{"compound": "ZrTiSn₂Se₈", "space_group": "P2/m", "system": "using the ZrTiSn₂S₈ cell parameters", "method": "LDA", "electronic DOS in a window of about ±0.4 eV centered on the Fermi energy [states/eV per atom]": 0.297}
{"compound": "Ta2Nb2CuAgAl10", "space_group": "I4/mmm", "method": "PW91", "remark": "doubtful: the average over energy may be far from the value at the Fermi level itself, and can even change the other way", "electronic DOS in a window of about ±0.4 eV centered on the Fermi energy [states/eV per atom]": 0.558}
{"compound": "HfZr₃N₄", "space_group": "P-3m1", "system": "P-3m1-type order, 12% pairs of dissimilar atoms", "method": "PW91", "electronic DOS in a window of about ±0.4 eV centered on the Fermi energy [states/eV per atom]": 0.275}
{"compound": "WNiSi", "space_group": "Amm2", "system": "under +1.5% shear between [010] and [100]", "method": "PBEsol", "electronic DOS in a window of about ±0.4 eV centered on the Fermi energy [states/eV per atom]": 0.612}
{"compound": "HfTaC₂", "space_group": "Pm", "method": "SCAN", "electronic DOS in a window of about ±0.4 eV centered on the Fermi energy [states/eV per atom]": 0.238}
{"compound": "Ru2Ga", "space_group": "Cmmm", "method": "PBE", "electronic DOS in a window of about ±0.4 eV centered on the Fermi energy [states/eV per atom]": 1.006}
{"compound": "Si₁₁C", "space_group": "Pm", "system": "(001) biaxial strain, ε = -0.5%", "method": "GFN1-xTB (tight binding)", "electronic DOS in a window of about ±0.4 eV centered on the Fermi energy [states/eV per atom]": 0.104, "strain energy per atom [meV atom⁻¹]": 0.590, "average in-plane stress (tensile positive) [GPa]": -0.864}
{"compound": "LuCu4Al8", "space_group": "I4/mmm", "method": "RPBE", "electronic DOS in a window of about ±0.4 eV centered on the Fermi energy [states/eV per atom]": 0.261}
{"compound": "CrN", "space_group": "I4/mmm", "system": "-1% biaxial strain in the (001) plane", "method": "PBEsol", "remark": "doubtful", "electronic DOS in a window of about ±0.4 eV centered on the Fermi energy [states/eV per atom]": 0.657}
{"compound": "TaNbAl6", "space_group": "C2/m", "system": "C2/m order with 83% unlike pairs", "method": "PBEsol", "electronic DOS in a window of about ±0.4 eV centered on the Fermi energy [states/eV per atom]": 0.166, "E − E(C2/m order, 50% unlike pairs) [meV atom⁻¹]": -0.229}
{"compound": "HfW₃Mo₂N₆", "space_group": "P-3m1", "method": "r2SCAN", "electronic DOS in a window of about ±0.4 eV centered on the Fermi energy [states/eV per atom]": 0.374}
{"compound": "ZrTaAlC", "space_group": "P6₃mc", "method": "r2SCAN+rVV10", "electronic DOS in a window of about ±0.4 eV centered on the Fermi energy [states/eV per atom]": 0.316}